First-principles data

DFT (r2SCAN) predicts that tetragonal Sr$_{2}$MgAg$_{3}$In$_{4}$ (P$\bar{4}$m2, No. 115) has an Ag 4d PDOS per atom integrated over occupied states of 9.8, a DOS-weighted average of E − E$_{F}$ over occupied Ag 4d states of -5.03 eV, an In 5s PDOS per atom integrated over occupied states of 1.5, a DOS-weighted average of E − E$_{F}$ over occupied In 5s states of -5.46 eV, an In 5p PDOS per atom integrated over occupied states of 2.7 and a DOS-weighted average of E − E$_{F}$ over occupied In 5p states of -2.04 eV. DFT (r2SCAN) predicts that monoclinic SnIrS (P2$_{1}$/c, No. 14) has a S 3p PDOS per atom integrated over occupied states of 4.5 and a mean energy of the filled sulfur 3p states measured from the valence band edge of -4.67 eV. DFT (r2SCAN) gives monoclinic Rb$_{2}$Cu$_{4}$Cm$_{4}$S$_{9}$ (C2/m, No. 12) a Rb 4p PDOS per atom integrated over occupied states of 6.0, a mean energy of the filled rubidium 4p states measured from the valence band edge of -10.98 eV, a Cu 3d PDOS per atom integrated over occupied states of 9.7, a mean energy of the filled copper 3d states measured from the valence band edge of -1.92 eV, a Cm 6d orbital occupancy per atom of 2.0 and a Cm 5f orbital occupancy per atom of 7.2. DFT (r2SCAN) gives B2 TiPt (Pm$\bar{3}$m, No. 221) a Ti 3d PDOS per atom integrated over occupied states of 2.8, a DOS-weighted average of E − E$_{F}$ over occupied Ti 3d states of -2.65 eV, a Pt 5d PDOS per atom integrated over occupied states of 8.9 and a DOS-weighted average of E − E$_{F}$ over occupied Pt 5d states of -4.24 eV. r²SCAN+rVV10 gives monoclinic Tl$_{2}$BiP$_{2}$S$_{7}$ (C2/c, No. 15) a Tl 6s PDOS per atom integrated over occupied states of 2.0, a mean energy of the filled thallium 6s states measured from the valence band edge of -3.73 eV, a Tl 6p PDOS per atom integrated over occupied states of 0.9, a Bi 6s PDOS per atom integrated over occupied states of 2.0, a mean energy of the filled bismuth 6s states measured from the valence band edge of -9.77 eV and a Bi 6p PDOS per atom integrated over occupied states of 2.1. DFT (r2SCAN) predicts that orthorhombic Ni$_{3}$PdN (Cmmm, No. 65) has a Ni 3d PDOS per atom integrated over occupied states of 8.7, a DOS-weighted average of E − E$_{F}$ over occupied Ni 3d states of -1.90 eV, a Pd 4d PDOS per atom integrated over occupied states of 9.4, a DOS-weighted average of E − E$_{F}$ over occupied Pd 4d states of -2.74 eV, a N 2p PDOS per atom integrated over occupied states of 4.3 and a DOS-weighted average of E − E$_{F}$ over occupied N 2p states of -6.81 eV. DFT (r2SCAN) predicts that monoclinic Ti$_{3}$W (P2$_{1}$/m, No. 11) has a Ti 3d PDOS per atom integrated over occupied states of 2.9, a DOS-weighted average of E − E$_{F}$ over occupied Ti 3d states of -1.23 eV, a W 5d PDOS per atom integrated over occupied states of 5.2 and a DOS-weighted average of E − E$_{F}$ over occupied W 5d states of -2.08 eV. DFT (r2SCAN) predicts that orthorhombic Y$_{2}$Rh$_{3}$Ir$_{2}$B$_{4}$ (Fmmm, No. 69) has an Y 4d PDOS per atom integrated over occupied states of 1.9, a DOS-weighted average of E − E$_{F}$ over occupied Y 4d states of -3.30 eV, a Rh 4d PDOS per atom integrated over occupied states of 8.1, a DOS-weighted average of E − E$_{F}$ over occupied Rh 4d states of -4.13 eV, an Ir 5d PDOS per atom integrated over occupied states of 7.8 and a DOS-weighted average of E − E$_{F}$ over occupied Ir 5d states of -3.93 eV. DFT (r2SCAN) gives tetragonal Ti$_{3}$Ru$_{4}$Zn (P4/mmm, No. 123) a Ti 3d PDOS per atom integrated over occupied states of 2.8, a DOS-weighted average of E − E$_{F}$ over occupied Ti 3d states of -2.30 eV, a Ru 4d PDOS per atom integrated over occupied states of 7.5, a DOS-weighted average of E − E$_{F}$ over occupied Ru 4d states of -2.34 eV, a Zn 3d PDOS per atom integrated over occupied states of 9.9 and a DOS-weighted average of E − E$_{F}$ over occupied Zn 3d states of -6.83 eV. DFT (r2SCAN) gives cubic Ti$_{4}$Zn$_{2}$O (Fd$\bar{3}$m, No. 227) a Ti 3d PDOS per atom integrated over occupied states of 3.0, a DOS-weighted average of E − E$_{F}$ over occupied Ti 3d states of -1.54 eV, a Zn 3d PDOS per atom integrated over occupied states of 9.9, a DOS-weighted average of E − E$_{F}$ over occupied Zn 3d states of -7.58 eV, an O 2p PDOS per atom integrated over occupied states of 4.9 and a DOS-weighted average of E − E$_{F}$ over occupied O 2p states of -7.06 eV. DFT (r2SCAN) gives monoclinic ZrAu$_{6}$Al (C2/m, No. 12) a Zr 4d PDOS per atom integrated over occupied states of 3.1, a DOS-weighted average of E − E$_{F}$ over occupied Zr 4d states of -3.17 eV, an Au 5d PDOS per atom integrated over occupied states of 9.6, a DOS-weighted average of E − E$_{F}$ over occupied Au 5d states of -5.09 eV, an Al 3p PDOS per atom integrated over occupied states of 2.6 and a DOS-weighted average of E − E$_{F}$ over occupied Al 3p states of -4.32 eV. r²SCAN+rVV10 gives monoclinic TlGaBr$_{4}$ (P2$_{1}$/c, No. 14) a Br 4p PDOS per atom integrated over occupied states of 5.3 and a mean energy of the filled bromine 4p states measured from the valence band edge of -1.45 eV.